Calculated properties

Compound; Space group; System; Functional; N(E) within ~0.2 eV of E_F [states/eV per atom]
HfZr2C; P63/mmc, hexagonal; using the Zr2RuC cell parameters; r²SCAN; 0.349